DFT results

## CrMnRh4Al2 (P4/mmm), W substituting for Cr, 1 in 4
DFT (PBEsol) results
substitutional energy: 0.25 eV